Computed values

β-Sn (I41/amd), -2.4% uniaxial strain along [100] by TPSS => density of states within about 0.2 eV of the Fermi energy 0.479 states/eV per atom, average band velocity magnitude at E<sub>F</sub> 12.81 10⁵ m/s, tension-positive uniaxial stress 0.178 GPa
PdPt (R-3m) by PBEsol+SOC => density of states within about 0.2 eV of the Fermi energy 1.794 states/eV per atom
W-Ir-Co compound W<sub>2</sub>IrCo (No. 47) by WC => density of states within about 0.2 eV of the Fermi energy 0.571 states/eV per atom, average band velocity magnitude at E<sub>F</sub> 4.741 10⁵ m/s
Zr-Ni-Al compound ZrNi<sub>6</sub>Al (No. 123), at 16 GPa by HSE06 => density of states within about 0.2 eV of the Fermi energy 0.415 states/eV per atom